Computed values

NiAlS2 in I212121 was studied in DFT-r2SCAN, where its stiffness coefficient c$_{44}$ equals 30.9 GPa, its stiffness coefficient c$_{55}$ equals 55.2 GPa and its stiffness coefficient c$_{66}$ equals 52.6 GPa.

Ba2AgZn3Ga4 in P-4m2 was studied in DFT-r2SCAN, where its stiffness coefficient c$_{11}$ equals 96.6 GPa, its stiffness coefficient c$_{12}$ equals 19.0 GPa, its stiffness coefficient c$_{13}$ equals 41.3 GPa, its stiffness coefficient c$_{33}$ equals 76.6 GPa, its stiffness coefficient c$_{44}$ equals 35.8 GPa and its stiffness coefficient c$_{66}$ equals 21.1 GPa.

Within DFT-r2SCAN, Ni$_9$InAl$_2$ in P4/mmm, No. 123 is found to have a stiffness coefficient c$_{11}$ of 260 GPa, a stiffness coefficient c$_{12}$ of 158 GPa, a stiffness coefficient c$_{13}$ of 158 GPa, a stiffness coefficient c$_{33}$ of 255 GPa, a stiffness coefficient c$_{44}$ of 131 GPa and a stiffness coefficient c$_{66}$ of 136 GPa.

RbGd$_2$CuS$_4$ in Cmcm, No. 63 was studied in DFT-r2SCAN, where its stiffness coefficient c$_{11}$ equals 115 GPa, its stiffness coefficient c$_{12}$ equals 35.5 GPa, its stiffness coefficient c$_{13}$ equals 25.4 GPa, its stiffness coefficient c$_{22}$ equals 85.0 GPa, its stiffness coefficient c$_{23}$ equals 39.6 GPa and its stiffness coefficient c$_{33}$ equals 104 GPa.

Pd$_8$Cu$_2$Bi in C2/m, No. 12 was studied in DFT-r2SCAN, where its stiffness coefficient c$_{44}$ equals 60.3 GPa, its stiffness coefficient c$_{55}$ equals 24.9 GPa, its stiffness coefficient c$_{66}$ equals 58.9 GPa, its stiffness coefficient c$_{15}$ equals -19.9 GPa, its stiffness coefficient c$_{25}$ equals -2.9 GPa and its stiffness coefficient c$_{35}$ equals 16.4 GPa.

GaCrV$_2$O$_6$ in R3, No. 146 was studied in r2SCAN+U, where its stiffness coefficient c$_{15}$ equals -19.5 GPa.

Ba2LaInSe4 in P2/m was studied in r2SCAN+rVV10, where its stiffness coefficient c$_{11}$ equals 67.0 GPa, its stiffness coefficient c$_{12}$ equals 20.8 GPa, its stiffness coefficient c$_{13}$ equals 32.8 GPa, its stiffness coefficient c$_{22}$ equals 71.0 GPa, its stiffness coefficient c$_{23}$ equals 32.8 GPa and its stiffness coefficient c$_{33}$ equals 67.5 GPa.

RbHgSbSe$_3$ in P2$_1$/c, No. 14 was studied in r2SCAN+rVV10, where its stiffness coefficient c$_{11}$ equals 28.3 GPa, its stiffness coefficient c$_{12}$ equals 10.6 GPa, its stiffness coefficient c$_{13}$ equals 13.7 GPa, its stiffness coefficient c$_{22}$ equals 42.1 GPa, its stiffness coefficient c$_{23}$ equals 9.1 GPa and its stiffness coefficient c$_{33}$ equals 35.9 GPa.